DFT results

initially bare amorphous InGaZnO4 slab with 1.7 O/nm² removed and 2 Br added in place of each, removal of one surface atom as GaBr3(g), surface unit cell of 1.16 nm² by rev-vdW-DF2//r²SCAN+rVV10 (remark: not checked against measurements; an upper bound; one patch of a glass that a learned potential made) -> lowest-energy removal cost among the sites examined, any ligands taken off the surface 4.67 eV
alpha-quartz SiO2 (space group P3221), B on Si's site next to B on Si's site, charge -1, spin 1/2, about C1 symmetry, nucleus: B with 4 O at 1.42 to 1.61 Å, part of the defect, 1.61 Å from the atom with the most spin by hybrid DFT (HSE06) -> ¹¹B quadrupolar coupling constant C_Q 1.33 MHz, η 0.28, spin-up minus spin-down electron count in the atom's Voronoi cell -0.011 electrons, integrated s spin density inside the atomic PAW sphere -0.003 electrons, N_p↑ − N_p↓ in the atom's PAW sphere -0.011 electrons
bare Ir(111), Hf atom (in Cl3Hf; bonded to 3 Cl, and to 3 Ir of the surface) of the adsorbed product of the step HfCl4 → HfCl3* + Cl*, coverage 0.98 per nm² by r²SCAN ΔSCF on r²SCAN+rVV10 geometries (remark: not checked against measurements; the product may have lower forms; less sure for a transition metal in a compound) -> E_B(Hf 4f7/2) + Φ(adsorbate-free surface) − E_B(Hf 4f7/2 of Hf bonded to 4 Cl in gas-phase HfCl4) -3.09 eV, initial-state Hf 4f7/2 binding energy shift (vs. Hf bound to 4 Cl in gaseous HfCl4, work function of the adsorbate-free surface added) -0.39 eV, Hf 4f7/2 binding-energy shift due to final-state effects, relative to hafnium bonded to 4 chlorine atoms in gaseous HfCl4, after adding the work function of the surface without adsorbates -2.70 eV
CoSi2 (space group Fm-3m), Ti at an interstitial site (Ti_i) by RPBE + defect scattering theory (remark: not checked against measurements) -> dilute-limit defect resistivity per at.% 5.86 μΩ cm per at.%
HfZrO4 (space group Cmmm), In on Zr's site by hybrid DFT (HSE06) (remark: a lower state may be missing; a charge may not be stable; not checked against measurements) -> emission linewidth at 300 K for electron capture by the 0 charge state 0.74 eV
atomic N adsorbed on Si-terminated hexagonal MoSi2(10-11) by rev-vdW-DF2 (remark: this method missed its lab check) -> formation energy with NH3(g) and H2(g) as reference states 0.34 eV
Si-I, N at an interstitial site (N_i), charge 0, spin 1/2, about Cs symmetry, nucleus: Si with 4 Si at 2.37 to 2.46 Å, 3.29 Å from the atom with the most spin by DD-PBE0 on HSE06 geometries (remark: the isotropic part lacks core polarization) -> ²⁹Si a_iso -89.3 MHz, axial spin-dipolar term b of the ²⁹Si A-tensor (A∥ = a_iso + 2b) 3.08 MHz
a single Mo adatom on Cu(111) with Al in a quarter of its top layer by r²SCAN+rVV10 (remark: not checked against measurements; the added element's arrangement is assumed) -> activation energy for adatom hopping along the easiest direction 0.174 eV
baddeleyite (ZrO2), Re atom occupying a Zr lattice site (Re_Zr), spin state with total moment 0 μB for defect charge +3 and 1 μB for defect charge +2 by hybrid DFT (HSE06) -> mass-weighted structural difference ΔQ = (Σ m_i ΔR_i²)^½ between charge states +3 and +2 1.74 amu^½ Å, largest shift in atomic position between the relaxed +3 and +2 charge states 0.15 Å
a-Al2O3 with an OH site density of 7.2 sites/nm², Mo(CO)6 adsorbed on a full inhibitor layer of acetic acid (bound by AcOH + OH* → C2H3O2* + H2O; 5.4 per nm²), in-plane cell area 1.11 nm², pressure of the gas 10 Pa by transition-state theory on HSE06-D3(BJ)//r²SCAN+rVV10 (remark: not checked against measurements; one patch of a glass that a learned potential made; the reference layer relaxed to a lower form; the slab has a lower form; with estimated vibrations) -> base-10 logarithm of the equilibrium fractional coverage of the intact adsorbate at 250 °C, without reactions -8.1
clean (0001) surface of ruthenium, tetraisopropoxohafnium adsorbed on a full inhibitor layer of (dimethylamino)trimethylsilane (bound by SiMe3(NMe2) → SiC5H14N* + ½ H2; 1.9 per nm²), 1.57 nm² surface unit cell by r²SCAN+rVV10 -> smallest separation between an Hf atom of the molecule and an H atom of an inhibitor 3.29 Å, vertical position of the precursor's Hf atom relative to the topmost non-hydrogen atom of the unperturbed layer, positive above 2.3 Å, net charge of the adsorbed molecule by Bader charge analysis -0.01 e
ordered In0.125Al0.875N (space group Cm), Mo at an interstitial site (Mo_i), alloy with an ordered atomic arrangement by hybrid DFT (HSE06) (remark: a lower state may be missing; this method missed its lab check on levels) -> photoluminescence linewidth at 300 K for recombination of a valence-band hole with the defect in charge state +1 0.56 eV
gas-phase reaction SiI(CH3)3 → Si(CH3)3 + I by a collision-limit estimate on CCSD(T)//PBE0-D3(BJ) with Lindemann falloff (remark: not checked against measurements) -> upper bound on the rate constant as log10(k/s⁻¹), 300 °C, 100 Pa N2 -14.1
(0001)-oriented β-Si3N4 with 6.0 NH2 and 6.0 NH surface species per nm², band of the symmetric C-H stretch of CH3 bonded to C (3 modes per cell) at the reacting site after the step N-H* + Hf(NEtMe)4 → N-Hf(NEtMe)3* + HNEtMe, 1.5 nm² supercell by r²SCAN+rVV10 (remark: such values missed their lab check in r2SCAN+rVV10; the product may have lower forms) -> intensity-weighted mean harmonic frequency 3007 cm⁻¹, band position with Morse anharmonic correction 2878 cm⁻¹, harmonic wavenumber after deuteration (H → D) 2161 cm⁻¹
CF on NH-terminated TiN(111), with 1 ML NH in the next-layer N sites, intact molecule, surface coverage 1.08 nm^-2 by vdW-DF2 (remark: an idealized termination; at best metastable, as a reacted form is lower in r2SCAN+rVV10; a bond of the surface opens) -> d_min(C_ads-Ti_surf) 2.17 Å
N dopant at the O site of amorphous In-Ga-O with cation ratio In:Ga = 1:2, at the oxygen position bound to gallium at 1.90, 1.90 and 1.97 Å and to indium at 2.54 Å before defect formation by DD-PBE0 (remark: a learned potential made the glass; not checked against measurements, and a related check on crystals missed; a single hole may be bound too weakly; one site in one model) -> correlation energy U including structural relaxation -0.85 eV
C-type Y2O3, Pd at an interstitial site (Pd_i) by DFT (r2SCAN) (remark: the spin is unsure; a lower state may be missing) -> μ_Pd in the PAW sphere at defect charge state q = +3 0.49 μ_B, μ_Pd in the PAW sphere at defect charge state q = +1 0.66 μ_B, μ_Pd in the PAW sphere at defect charge state q = -3 0.02 μ_B
dissociation of Mo(NH2)F* into MoF* and NH2* on Mo/N-terminated β-Mo2N(001) by harmonic transition-state theory on rev-vdW-DF2 (remark: this method missed its lab check on barriers) -> lg(k_fwd/s⁻¹) at 200 °C 3.5, lg(k_fwd/s⁻¹) at 300 °C 5.3, lg(k_fwd/s⁻¹) at 400 °C 6.6, log10 of the reverse rate coefficient in s⁻¹ per surface site at 300 °C, for unit coverages of the reacting species 8.8
polar o-phase (Pca21) HfO2 (101) film with 10 layers of metal ions and vacuum on both sides, uncapped clean surfaces, c-axis polar by PBEsol on r²SCAN+rVV10 geometries (remark: not checked against measurements; includes the effect of the field from its faces' net charge; it may have no barrier to the lower form; only metastable) -> surface excess energy per unit area relative to the parent crystal, averaged over both sides 2.062 J m⁻², E − E(bulk monoclinic P21/c) 528.4 meV per cation
Cl at the Mo(110)/TaN(0001) coincidence interface with Ta-terminated WC-type TaN, one impurity atom per 1.05 nm², near-coincidence match of 15:14 surface cells, in-plane rotation 0.4°, misfit accommodated by straining TaN 1.4% and -0.7% by DFT (r2SCAN) (remark: this method missed its lab check; an idealized interface, with no sites tried inside the TaN; the host has moments that may be an artifact) -> Rice-Wang strengthening energy per solute atom (positive = strengthening, negative = embrittling), solute remaining on the Mo surface -5.64 eV, change in work of separation per unit area (solute on the Mo fracture surface) -0.86 J m⁻²
Cl-terminated Ge(111) with one Cl per top-layer Ge atom, etch step (*Ge)3GeCl + Cl(g) → (*Ge)2GeCl2 + *Ge• (Cl• breaking the Ge-Ge back bond), surface unit cell of 1.25 nm² by r²SCAN+rVV10 (remark: its electronic state is in doubt; other bonds change too; without the halogen atom's spin-orbit coupling) -> ZPE correction to the reaction energy (separated reactants → product) -0.03 eV
Ti5Ge3 (space group P63/mcm), r2SCAN structure by DFT (r2SCAN) -> mean Fermi velocity v_F 2.73 ×10⁵ m/s
the aqueous cleavage of the Ge-Ge bond of Ge(GeH3)(OH)2-GeH3 (a cluster model of germanium) by water (helped by ethylenediamine), 3 further explicit waters, etchant at 1 mol/L, associative path by ωB97M-V/SMD//B3LYP-D4 (remark: this method missed its lab check; the change with temperature is unreliable; ωB97M-V's barriers for Ge and SiGe are far above those from measured etch rates) -> Gibbs energy of activation at 80 °C taken as the largest increase from the reactants or any preceding minimum 104.4 kJ mol⁻¹, common logarithm of the transition-state theory (TST) rate per bond per second in 1 molar etchant at 80 °C -2.6
amorphous In-Zn oxide (In:Zn = 1:1), O atom (bonded to 1 In and 2 Zn at 1.86 to 2.02 Å), defect-free, quenched sample 1 by HSE06 on r²SCAN geometries (remark: such values missed their lab check; a learned potential made the glass) -> ¹⁷O quadrupole coupling C_Q (eQV_zz/h) 4.44 MHz